DFT results

r2SCAN meta-GGA gives orthorhombic Sc3Rh3Ga8 (Immm, no. 71) a Bader partial charge averaged over Sc sites of 1.58 e, a Bader partial charge averaged over Rh sites of -0.99 e and a Bader partial charge averaged over Ga sites of -0.22 e.